Computed values

quartz (SiO2) (P3_221), point defect Sc_Si
functional: HSE
remark: not converged with the cell's size; less sure for a partly filled d or f shell; a charge may not be stable; the carriers may be the host's own; the host's gap may be too narrow; not checked against measurements
trap level Et − Ev (3+/2+): 0.30 eV
trap level Et − Ev (2+/1+): 0.36 eV
trap depth Ec − Et (2+/1+): 7.46 eV

interstitial H in amorphous In2O3 (in cells of 150 atoms), average over sites
functional: HISS
remark: a learned potential made the glass; not checked against measurements; in r2SCAN it would probably ionise first at most sites; a larger cell would probably lower r2SCAN's barrier at most sites
lowest Em for one H jump from metal to metal, charge -1: 0.89 eV

H-covered GaN(0001)-2×2 with N adatoms, reaction NH2(g) + H* → NH3(g) (abstraction by a radical) at a surface N adatom, 1.05 nm² cell
functional: r²SCAN+rVV10
zero-point energy correction to the reaction energy from the separated reactants to the separated products: 0.10 eV

aqueous cleavage of the Si-N bond of SiCl(OH)2-NHSiH3 (a cluster model of nitride with leftover Cl) by H2PO4⁻, 3 additional explicit H₂O, etchant at 1 mol L⁻¹, associative reaction path
functional: ωB97M-V/SMD//B3LYP-D4
remark: this method missed its lab check; the change with temperature is unreliable; ωB97M-V's Si-N barriers are far below those from measured etch rates
overall free-energy barrier ΔG‡ (80 °C, largest climb from the reactants or any earlier minimum): 41.1 kJ/mol
log10 of the per-bond transition state theory rate in s⁻¹ at 80 °C in 1 M etchant: 6.8
overall free-energy barrier ΔG‡ (160 °C, largest climb from the reactants or any earlier minimum): 58.4 kJ/mol
log10 of the per-bond transition state theory rate in s⁻¹ at 160 °C in 1 M etchant: 5.9

AlH2Cp adsorbed on Al-terminated NiAl(100)
functional: RPBE//rev-vdW-DF2
remark: the same calculation in rev-vdW-DF2 missed its lab check; an adsorbate's ring lies on the surface, and has nearly left its metal
formation energy (against AlH2Cp(g)): -2.09 eV
formation energy referenced to solid Al and gas-phase CH4 and H2: 5.07 eV

reduced-density amorphous InGaZnO4 (ρ = 5.24 g cm⁻³), H atom (neighbours Zn at 1.71 Å (which has 3 O), Zn at 1.73 Å (4 O); nearest O at 2.89 and 2.97 Å) at an O vacancy holding one H (charge 0; as H on metal; the missing O was bonded to 2 In and 2 Zn; nearest metals Zn at 1.8 Å, Zn at 2.0 Å, Ga at 3.3 Å, In at 3.3 Å and In at 3.4 Å)
functional: HSE06 on r²SCAN geometries
remark: not checked against measurements; a learned potential made the glass; it may ionize in a larger cell; this form is never the stable one in HSE06
¹H isotropic hyperfine coupling constant: 11.4 MHz
principal hyperfine parameter Aii of ¹H (smallest in magnitude): 10.0 MHz
¹H hyperfine coupling tensor principal component (intermediate in magnitude): 10.5 MHz
principal value of A(¹H) with the largest magnitude: 13.7 MHz

elementary step ScBr3* → ScBr2* + Br* on Al3Sc(111) (Al/Sc termination, CH3 precoverage 8.6 nm⁻²), simulation cell of 1.16 nm² in the surface plane
functional: rev-vdW-DF2
remark: this method missed its lab check on clean surfaces' barriers; the barrier may be too high, as the path starts above the reactants' lowest state; the saddle has no imaginary mode on a rigid slab
transition-state energy referenced to the vapour-phase reactant: 0.27 eV

an O vacancy near the interface of amorphous Al2O3 on monolayer MoS2, 2.6 Å into the amorphous Al2O3 from interface 2, at a site bonded to 3 Al
functional: TASK
remark: one site in one model; shallow levels aren't counted; a nearby site is lower; a lower state of another sort isn't counted; a lower structure may be missing
lowest-energy charge state when the Fermi level lies at the monolayer MoS2 valence-band edge: 2 e
equilibrium charge state (EF at the 1L-MoS2 CBM): 1 e